Formula  Space group  System  Functional  Remark  Relative change in the (110) interplanar spacing [%]
Ag7Cu  P4/mmm  +2% biaxial strain in the (110) plane  r2SCAN  -  -2.778
TbTe  Fm-3m  -1% biaxial strain in the (110) plane  PBEsol  doubtful: the cells may be in different spin or electronic states, so their differences needn't come from the stated change  0.929
Ga5Mn2  P4/mbm  +1.2% biaxial strain in the (110) plane  PBEsol  -  -0.591
SnPt8  I4/mmm  -1.6% biaxial strain in the (110) plane  r2SCAN  -  2.315
VHfSb  I4/mmm  +0.5% biaxial strain in the (110) plane  r2SCAN  -  -0.191
TaFePb2O6  P4/mmm  -1.2% biaxial strain in the (110) plane  r2SCAN  not the ground state  0.972
NiCoFe2  P4/mmm  -3% biaxial strain in the (110) plane  PBEsol  -  2.162
InSe  I4/mmm  -3% biaxial strain in the (110) plane  r2SCAN  -  1.601
Al5Zn3Sr2  P-4m2  +3% biaxial strain in the (110) plane  r2SCAN  -  -1.891
AlCuTi4  P4/mmm  +0.75% biaxial strain in the (110) plane  r2SCAN  -  -0.833
ordered Ca3Sn0.5Si0.5O  P4/mmm  +2.4% biaxial strain in the (110) plane  r2SCAN  -  -1.130
AlMn3Ta2  P4/mmm  -2.4% biaxial strain in the (110) plane  PBEsol  -  1.963
Co2Mn2Y  I4/mmm  -0.5% biaxial strain in the (110) plane  r2SCAN  doubtful  0.375
ordered PbMgS0.5Se1.5  P4mm  +3% biaxial strain in the (110) plane  HSE06  -  -0.665
Pd9Fe2Hf  P4/mmm  +2% biaxial strain in the (110) plane  PBEsol  -  -1.482
Zn5NiTi2  I4/mmm  -0.5% biaxial strain in the (110) plane  r2SCAN  -  0.666